Simulation summary

At the r2SCAN+rVV10 level, an unsupported (110) nanosheet comprising 4 cationic layers of orthorhombic Pbcn-HfO2 (bare slab, Miller indices for a 4.9 × 5.7 × 5.2 Å cell) (remark: not checked against measurements; the k-mesh can miss a band edge) shows an electron affinity (EA) based on the bulk conduction band edge, averaged over the top and bottom surfaces of 1.68 eV. At the r2SCAN+rVV10 level, a freestanding (110)-oriented rutile TiO2 (P42/mnm) film 4 cation layers thick (2×1 lateral supercell (A = 38 Å²), top and bottom surfaces each carrying 2 HCl) (remark: not checked against measurements; sensitive to the arrangement of H; the k-mesh can miss a band edge) shows an electron affinity (EA) based on the bulk conduction band edge, averaged over the top and bottom surfaces of 5.28 eV. According to r2SCAN+rVV10, a freestanding (-101)-oriented monoclinic Hf0.5Zr0.5O2 (P21/c) thin film with a thickness of 16 cation layers (bare, with alternating planes of hafnium and zirconium) (remark: not checked against measurements; the k-mesh can miss a band edge) has an electron affinity (EA) based on the bulk conduction band edge, averaged over the top and bottom surfaces of 2.62 eV. According to r2SCAN+rVV10, a freestanding (001)-oriented monoclinic ZrO2 (P21/c) thin film with a thickness of 4 cation layers (H2O uptake: 2 per 27 Å² per face) (remark: not checked against measurements; sensitive to the arrangement of H; the k-mesh can miss a band edge) has an electron affinity (EA) based on the bulk conduction band edge, averaged over the top and bottom surfaces of 2.25 eV. At the r2SCAN+rVV10 level, a free-standing (101) film of 4 cation layers cut from rutile (P42/mnm) GeO2 (bare) (remark: not checked against measurements; the k-mesh can miss a band edge) shows an electron affinity (EA) based on the bulk conduction band edge, averaged over the top and bottom surfaces of 5.29 eV.